With r²SCAN with HSE06 band edges, we obtain for a tungsten antisite on the lanthanum site in triclinic La2O9W2 (space group #2) (Wyckoff 2i, at 0.12 0.41 0.27 in direct coordinates) a zero-phonon line for hole capture in charge state +2 of 3.36 eV, a relaxation energy for hole capture in charge state +2 of 1.07 eV, an average phonon energy ⟨ħω⟩ for hole trapping at a defect of charge +2 of 75 meV, a lower-bound estimate of the Huang–Rhys parameter S for hole trapping in charge state +2 of 14.4, a classical activation barrier to radiationless hole capture at a centre of charge +2 of 1.22 eV and a peak photon energy emitted if hole capture by the +2 charge state is radiative of 2.29 eV. With r²SCAN+SOC, we obtain for orthorhombic Al3GaMn (space group #74) a magnetocrystalline anisotropy K of 0.25 MJ/m³ and a magnetocrystalline anisotropy (MCA) of 0.12 meV per magnetic atom. Calculations on triclinic C30H30N6O4 (space group #2) with r²SCAN+rVV10 shifted to the HSE06 gap yield an α at 589 nm (direct transitions only) of 13 per μm. With r²SCAN+SOC, we obtain for trigonal K2MnO8RaV2 (space group #164) a magnetocrystalline anisotropy K of -0.012 MJ/m³ and a magnetocrystalline anisotropy (MCA) of -0.016 meV per magnetic atom. With r2SCAN, we obtain for the 189Os Mössbauer parameters of monoclinic CLu2Os2Si2 (space group #12) a quadrupole coupling eQV_zz at the Os site of -11.66 mm/s, a principal EFG component V_zz at the Os site of -16.4 ×10²¹ V/m² and an Os-site field-gradient asymmetry parameter of 0.53. With r²SCAN with HSE06 band edges, we obtain for a substitutional nitrogen impurity at the oxygen site in orthorhombic La2O5Ti (space group #62) (4c lattice site at (0.26, 0.25, 0.38) in reduced coordinates) a reorganization energy for electron capture by the q = 0 defect of 1.34 eV. With r²SCAN+SOC, we obtain for monoclinic CaF6Mn (space group #12) a m_L(Mn) with the spin axis along [1 0.19 0.75] of -0.017 Bohr magnetons and a m_L(Mn) with the spin axis along [0.16 −0.60 1] of -0.017 Bohr magnetons. Calculations on the 193Ir Mössbauer parameters of tetragonal Ir2PtRh9 (space group #123) with r2SCAN yield a QS(Ir) of -0.19 mm/s. With HSE06+SOC, we obtain for free carriers (electrons) in orthorhombic Pd2Sb (space group #36) a thermoelectric power (TEP) at 900 K with doping of 1e+21 per cubic centimetre of 3 uV/K. With r²SCAN+rVV10, we obtain for the 197Au Mössbauer spectrum of CsAuI2Br2 (space group P21/c) a QS(Au) of 0.83 mm/s, a principal EFG component V_zz at the Au site of 7.75 ×10²¹ V/m² and an Au-site field-gradient asymmetry parameter of 0.30. Calculations on cubic HfIrMnTi (space group #216) with r2SCAN yield a distance to the convex hull of 60 meV per atom. With r2SCAN, we obtain for a neutral vacant manganese site in TiNiSi-type CoMnSi (Mn-rich conditions) (remark: ends as Co on Mn's site beside a vacancy of Co) a net moment change of -4.1 Bohr magnetons. Calculations on I-42d CaGeN2(110) on R-3m GeSb2Te4(0001) with r²SCAN+rVV10 with HSE06 band edges (remark: this method missed its lab check) yield a conduction band offset E_c(CaGeN2) − E_c(GeSb2Te4) of 3.17 eV. With r²SCAN+SOC, we obtain for orthorhombic Co4Si4Y3 (space group #71) a magnetocrystalline anisotropy K of 0.024 MJ/m³ and a magnetocrystalline anisotropy (MCA) of 0.013 meV per magnetic atom. With r²SCAN with HSE06 band edges, we obtain for a native titanium interstitial in triclinic Hf7O16Ti (space group #1) (remark: further charges may be stable) a transition level ε(+3/+2) measured down from the CBM of 1.51 eV. With r2SCAN, we obtain for orthorhombic Ca2NbO4 (space group #55) an electron effective mass of 5.60 m_0. With r²SCAN+SOC, we obtain for orthorhombic CN2Pb (space group #62) an intrinsic carrier conc. (T = 900 K) of 2.4e+15 per cm³. With r²SCAN+rVV10, we obtain for triclinic InSe3 (space group #1) an rms vibrational amplitude of indium along a single axis at T = 0 K of 0.044 Å and an rms vibrational amplitude of selenium along a single axis at T = 0 K of 0.048 Å. Calculations on monoclinic Cs2ORb (space group #12) with r²SCAN+rVV10 yield a ħω_p of 0.26 eV, an rms band velocity at the Fermi level of 1.78 ×10⁵ m/s, a minimum plasma frequency of 0.18 eV and a maximum plasma frequency of 0.32 eV. With r2SCAN, we obtain for tetragonal AgAuCuPd (space group #99) a modulus of the gold nuclear quadrupole coupling e²Qq/h of 45.5 MHz and a highest-frequency Au NQR line of 22.7 MHz. With r²SCAN+rVV10 with HSE06 band edges, we obtain for Pm-3m CsPbF3(110) on F-43m InSb(110) (remark: this method missed its lab check) a conduction band offset E_c(CsPbF3) − E_c(InSb) of 0.58 eV. Calculations on Bi2GeTe4(0001) with a Mg4Ta2O9(0001) overlayer with r²SCAN+rVV10 with HSE06 band edges (remark: this method missed its lab check) yield a conduction band offset E_c(Mg4Ta2O9) − E_c(Bi2GeTe4) of 5.01 eV. Calculations on tetragonal IrRu2Sc3 (space group #123) with r2SCAN yield a principal EFG component V_zz at the Ir site of -3.15 ×10²¹ V/m² and an Ir-site field-gradient asymmetry parameter of 0.00. Calculations on orthorhombic Ca2MnP2 (space group #72) with r²SCAN+SOC yield a m_L(Mn) with the spin axis along [−0.09 1 0] of 0.008 Bohr magnetons and a m_L(Mn) with the spin axis along [1 0.03 0] of 0.008 Bohr magnetons.